Cd on Al's site at the P core of the 30° Shockley partial in AlP in F-43m (Burgers vector 1/6⟨112⟩, line along ⟨110⟩, glide plane (111), core structure: glide set, with its core atoms paired along the line, one defect per 15.5 Å of line) was studied in HSE06 on r²SCAN geometries (remark: not checked against measurements), where its ground-state charge of the core-segregated defect with EF at the middle of the band gap equals -1 e, its lowest-formation-energy charge state in the bulk crystal, EF at midgap equals -1 e and its ε(0/-1) − E_VBM in the bulk equals 0.32 eV.

The etch step Br2(g) → Br (held as an anion, near the surface but with no covalent bond to it) + Br (on a further Si and its neighbour Si), with the surface's Si-Si parted (the first reaction of Br2 near the Si-Si dimer bond of (*Si)2(*SiH)SiBr) on Si(100)-(2×1), with one H on each dimer atom (1.18 nm² cell) was studied in r²SCAN+rVV10, where its change in outward dipole moment per cell from the initial surface to the transition state equals -0.58 e Å, its Hirshfeld charge of the reacting Si in the TS equals 0.09 e and its out-of-plane dipole change per cell with the reaction products still adsorbed (relative to the surface before reaction, positive outwards) equals -0.76 e Å.

An I atom (in HIOSb; bonded to Sb; accepting an H bond from O) of the adsorbed product of the step O-SbI2* + H2O → O-SbI(OH)* + HI (earlier: SbI3 binds at O-H and loses I as HI) on α-cristobalite SiO2(101) with 4.9 single silanols per nm² (coverage 0.61 per nm²) was studied in r²SCAN on r²SCAN+rVV10 geometries (remark: the product may have lower forms), where its ground-state Bader charge of I equals -0.41 e.

Within BEEF-vdW + harmonic transition-state theory on rescaled rev-vdW-DF2 geometries and vibrations, P diffusion into the stepped Ir(211) surface (1.4 P/nm², most stable surface site → most stable subsurface site within the top 2.15 Å) (remark: not checked against measurements; the saddle leads to a state with a displaced host atom) is found to have a common logarithm of the first-order rate constant (s⁻¹) at 200 °C of -15.8, a common logarithm of the first-order rate constant (s⁻¹) at 300 °C of -10.9 and a common logarithm of the first-order rate constant (s⁻¹) at 400 °C of -7.4.

Ga on C's site in 3C-SiC in F-43m (charge +2, 3 unpaired electrons) was studied in HSE06 (partly with r²SCAN force constants) + T-matrix (remark: not checked against measurements; the defect's scattering is probably a little low; a charged defect's resonance can depend on the cell's size; leaves out scattering by the defect's spin or reorientation; from a small supercell, whose images affect the defect strongly), where its lowest resonance frequency of phonon scattering from scattering phase shifts, sharp and broad resonances alike equals 4.1 THz.

Within DFT-r2SCAN, an H atom (of a hydroxyl; nearest O at 0.994 and 1.62 Å; its O has Ga at 1.87 Å (which has 5 O), Ga at 1.94 Å (5 O)) at interstitial H (charge +1; as a hydroxyl; nearest metals Ga at 2.4 Å, Ga at 2.4 Å, Ga at 2.6 Å, Zn at 2.7 Å and Zn at 3.1 Å) in amorphous Ga-Zn mixed oxide with a molar Ga-to-Zn ratio of 5:1 (remark: such values missed their lab check, which had only other elements; a learned potential made the glass) is found to have a ²H QCC (C_Q) of 0.200 MHz and an asymmetry parameter η of the electric field gradient tensor of 0.16.

Rh dissolved in hexagonal NbSi2 in P6222 (rich limits from the elemental reference phases or the onset of spontaneous vacancy formation, neglecting secondary compound phases) was studied in PBEsol on r²SCAN geometries (remark: the same calculation in r2SCAN missed its lab check), where its equilibrium activation energy for diffusion by the Si vacancy mechanism, relative to its most stable site (Nb-rich limit) equals 2.30 eV and its equilibrium activation energy for diffusion by the Si vacancy mechanism, relative to its most stable site (Si-rich limit) equals 5.64 eV.

Within RPBE//rev-vdW-DF2, the surface reaction SiClI_ads → SiI_ads + Cl_ads on tetragonal MoSi2(110) terminated by both Mo and Si atoms (remark: not checked against measurements) is found to have a reaction energy with each species adsorbed separately of -0.22 eV.